First-principles data

The initial uptake of RuO4 after the inhibitor CF3COOH (100 Pa; a full layer wherever it stays) on clean (100) face of TiN versus amorphous Si₃N₄ carrying 4.3 NH₂ and 4.3 NH groups per square nanometer (precursor partial pressure 10 Pa) was studied in transition-state theory on r2SCAN+rVV10 (no better than guessing on published processes) (remark: this method missed its lab check on sticking probabilities; first steps on ideal surfaces, not a film's selectivity; one patch of a glass that a learned potential made; the slab has a lower form; this approach missed its lab check on selectivity; uptake on Si3N4 is rough; uptake on TiN(100) is rough), where its log10 of the uptake rate on TiN(100) over that on Si₃N₄ at 150 °C equals 21.0 and its log10 of the uptake rate on TiN(100) over that on Si₃N₄ at 250 °C equals 16.8.